Simulation summary

r2SCAN run on Li18Ta17TcO36 (space group P3m1) finished: elastic shear modulus = 113 GPa, elastic modulus = 277 GPa
r2SCAN run on Fe3Co (space group P4/mmm) finished: elastic shear modulus = 106 GPa, elastic modulus = 270 GPa
r²SCAN+U run on CrCu7Sr16O28 (space group #1) finished: elastic shear modulus = 57 GPa, elastic modulus = 144 GPa
r²SCAN+rVV10 run on La2NBr2 (space group #166) finished: elastic shear modulus = 18 GPa, elastic modulus = 47 GPa
r²SCAN+rVV10 run on La2YO3 (space group C2/m) finished: elastic shear modulus = 78 GPa, elastic modulus = 194 GPa
r2SCAN run on BiPd2 (space group #139) finished: elastic shear modulus = 22 GPa, elastic modulus = 63 GPa
r2SCAN run on Ir4CrV3 (space group #65) finished: elastic shear modulus = 130 GPa, elastic modulus = 334 GPa
r2SCAN run on CdRh2Ge (space group #123) finished: elastic shear modulus = 64 GPa, elastic modulus = 171 GPa
r2SCAN run on TaHfSi (space group #139) finished: elastic shear modulus = 74 GPa, elastic modulus = 195 GPa
r²SCAN+rVV10 run on HgWO4 (space group C2/c) finished: elastic shear modulus = 38 GPa, elastic modulus = 101 GPa
r2SCAN run on In5RuEu (space group #123) finished: elastic shear modulus = 42 GPa, elastic modulus = 103 GPa
r2SCAN run on Ba3Nb2O18P4 (space group #2) finished: elastic shear modulus = 25 GPa, elastic modulus = 65 GPa
r²SCAN+U run on Ti2Mn3Li3O10 (space group #2) finished: elastic shear modulus = 66 GPa, elastic modulus = 165 GPa
r2SCAN run on beta-TiLi2O3 (space group #15) finished: elastic shear modulus = 80 GPa, elastic modulus = 196 GPa
LDA run on Ca3Ga3N5 (space group P-1) finished: elastic shear modulus = 52 GPa, elastic modulus = 137 GPa
r²SCAN+rVV10 run on CdSrGeS4 (space group #40) finished: elastic shear modulus = 22 GPa, elastic modulus = 57 GPa
r2SCAN run on Sc7PdB24O48 (space group #1) finished: elastic shear modulus = 27 GPa, elastic modulus = 68 GPa
r²SCAN+rVV10 run on InMgAgSe3 (space group #81) finished: elastic shear modulus = 14 GPa, elastic modulus = 38 GPa
r2SCAN run on MoPd23Sr8O32 (space group #119) finished: elastic shear modulus = 69 GPa, elastic modulus = 183 GPa
r2SCAN run on Al3Ni2 (space group #139) finished: elastic shear modulus = 70 GPa, elastic modulus = 183 GPa [lab value: Al3Ni2 (P-3m1): Young's modulus 224 GPa]
r²SCAN+rVV10 run on AlIn3P4 (space group #121) finished: elastic shear modulus = 38 GPa, elastic modulus = 97 GPa
r²SCAN+rVV10 run on SnInCuS4 (space group #82) finished: elastic shear modulus = 21 GPa, elastic modulus = 53 GPa
r²SCAN+rVV10 run on In9Ir2Cs (space group #191) finished: elastic shear modulus = 39 GPa, elastic modulus = 97 GPa
r²SCAN+rVV10 run on Ca2NCl (space group R-3m) finished: elastic shear modulus = 46 GPa, elastic modulus = 112 GPa
r²SCAN+rVV10 run on K2SrC2O6 (space group #166) finished: elastic shear modulus = 21 GPa, elastic modulus = 55 GPa
r²SCAN+rVV10 run on Bi2Sr5O2 (space group #123) finished: elastic shear modulus = 28 GPa, elastic modulus = 70 GPa
r²SCAN+rVV10 run on BeCd4S5 (space group #82) finished: elastic shear modulus = 22 GPa, elastic modulus = 60 GPa
r2SCAN run on Ca5Ni17Ge8 (space group Amm2) finished: elastic shear modulus = 53 GPa, elastic modulus = 138 GPa
r²SCAN+U run on GeO2 (space group #12) finished: elastic shear modulus = 99 GPa, elastic modulus = 256 GPa [lab value: GeO2 (amorphous, vitreous): shear modulus 18.1 GPa (298 K), Young's modulus 43.3 GPa (298 K)]
r²SCAN+U run on CrFe3Ca4O10 (space group #14) finished: elastic shear modulus = 63 GPa, elastic modulus = 164 GPa
r2SCAN run on Fe3B4 (space group Immm) finished: elastic shear modulus = 163 GPa, elastic modulus = 405 GPa
r2SCAN run on Ni16FeCa2 (space group #160) finished: elastic shear modulus = 82 GPa, elastic modulus = 209 GPa